PET-OMat-S (machine-learned potential) predicts that Co2Ge (Pnma, #62) (+0.8% uniaxial deformation along [010]) has an E(ε) − E(0) of 0.522 meV atom⁻¹ and an axial stress under uniaxial loading (tensile positive) of 1.793 GPa.